Computed values

| formula | space group | system | functional | ionization potential [eV] |
|---|---|---|---|---|
| YHSe<sub>2</sub> | - | two-dimensional structure | r2SCAN+D3(BJ)-ATM | 6.25 |
| HfZrTi<sub>2</sub>S<sub>8</sub> | C2/m, no. 12 | two-dimensional structure, 2 layers | LDA | 6.24 |
| RhSbSe<sub>4</sub> | C2/m, no. 12 | two-dimensional structure, 4 layers | HSE06+D3 | 5.89 |
| SrCaCr<sub>2</sub>O<sub>8</sub> | I-4m2, no. 119 | (100)-oriented surface, 3.7 Å film | r2SCAN+rVV10 | 7.40 |
| MgZrN2 | I41/amd | (110) surface, 11.0 Å film | LDA | 4.23 |
| GaAl<sub>4</sub>P<sub>4</sub>As | Cm, no. 8 | (010)-oriented surface, 5.8 Å film | WC | 5.35 |
| Rb3HCl2 | P-3m1 | (10-10) surface, 11.7 Å film | PBEsol | 3.53 |
| KGeF<sub>2</sub>Cl | P2<sub>1</sub>/m, no. 11 | (010)-oriented surface, 11.7 Å film | PBEsol | 5.89 |
| CaMg<sub>2</sub>S<sub>3</sub> | Immm, no. 71 | (010)-oriented surface, 8.1 Å film | HSE06 | 5.83 |
| CsLiCdO2 | P-1 | (010) surface, 11.2 Å film | BLYP+D3(BJ) | 3.25 |
| BTO (BaTiO<sub>3</sub>) | P2<sub>1</sub>/m, no. 11 | (001)-oriented surface, 6.3 Å film | r²SCAN | 5.33 |
| YAuO | P4/nmm, no. 129 | (100)-oriented surface, 3.8 Å film | r2SCAN+rVV10 | 5.90 |
| Al<sub>2</sub>SbBi | I-42d, no. 122 | (110)-oriented surface, 17.7 Å film | LDA | 4.77 |
| Cs<sub>4</sub>HgP<sub>2</sub> | R-3m, no. 166 | (11-20)-oriented surface, 15.3 Å film | LDA | 1.88 |
| BaSr<sub>2</sub>Sc<sub>2</sub>O<sub>6</sub> | I4/mmm, no. 139 | (101)-oriented surface, 8.0 Å film | PBEsol | 4.50 |
| RbIn4I5 | - | (100) film, about 11 Å thick ({310} on the underlying cubic axes), with Li for the outermost In | PBEsol | 4.71 |